With DFT-PBEsol, we obtain for Ti-site Nb in rutile (TiO2) (substitution level 1/8) (remark: doubtful) a M_tot per cell of 0.202 μ_B and a largest local magnetic moment (spin contribution) of 0.029 μ_B.

Calculations on C substituting for N (site 4 of 4) in GaAl5N6 (space group R3) (4.17% C) with optB88-vdW yield a M_tot per cell of 1 μ_B and a largest local magnetic moment (spin contribution) of 0.443 μ_B.